{"compound": "Hf2MoIn", "space_group": "P4/mmm", "method": "PET-OMAD-S (machine-learned potential)", "remark": "without LO-TO splitting", "ω_max(Γ) [1/cm]": 201}
{"compound": "(100) intermetallic PtPd5 surface", "space_group": "C2/m, #12", "system": "9.0 Å thick film", "method": "r2SCAN+SOC", "remark": "doubtful: it includes the strain energy of another functional's geometry", "surface energy γ [J/m^2]": 1.56}